{"compound": "tetragonal ScTi2Fe3", "space_group": "P4/mmm", "system": "Ta at the Ti position, 1 of 8 replaced", "method": "DFT-r2SCAN", "lattice constant a [Å]": 2.985, "lattice constant c [Å]": 9.069, "mean distance from the doped site to its 8 nearest neighbours [Å]": 2.554, "change in volume per atom [%]": 0.972}
{"compound": "tetragonal Ta4NbC4", "space_group": "I4/m", "system": "B at the C position, 1 of 16 replaced", "method": "DFT-r2SCAN", "lattice constant a [Å]": 7.005, "lattice constant c [Å]": 4.485, "mean distance from the doped site to its 6 nearest neighbours [Å]": 2.233, "change in volume per atom [%]": 0.570}